Simulation summary

Formula	Symmetry	Functional	Result
Zr4IrCu	Cmmm	PBEsol	volume per atom 18.8 Å³/atom
SrLaIr4Ge4	Cmmm	r2SCAN	E_f -0.78 eV per atom